Co2AgCu2 intermetallic (I4mm) | EAM (force field) | bulk modulus 130 GPa
LuSiNO2 (Imma), using the LuTiNO2 cell parameters | DFT-HSE06 | E_onset (α = 10 μm⁻¹) 4.480 eV | power reflection coefficient at 589 nm 15.62 % | n at 589 nm 2.307 | optical constant k at λ = 589 nm 0.000 | n at 193 nm 2.847 | optical constant k at λ = 193 nm 0.964
MgCd3Zn2Se6 (magnesium cadmium zinc selenide) (P3m1) | TASK | average electron effective mass 0.18 m0
V3Cu intermetallic (Cmmm) | DFT-PBEsol | atomic volume 12.5 A^3/atom